Crystal, Space group, Functional, Remark, Result
ordered GeS₀.₈Te₀.₂, R3̄m, r2SCAN+rVV10, doubtful: the gap is so narrow that the bands may be crossed or inverted, computed Eg 0.0 eV
As1 Ca2 Na1 O1, P4/mmm, r2SCAN, -, atomic volume 19 A^3/atom